* indium aluminum selenide (InAlSe3) (R3c), (11-20)-oriented surface, thickness t = 6.6 Å: HSE06@PBE CBM depth below vacuum 4.7 eV
* aluminum gallium nitride (AlGa3N4) (Cm), (010)-oriented surface, thickness t = 6.4 Å: HSE06@PBE CBM depth below vacuum 3.6 eV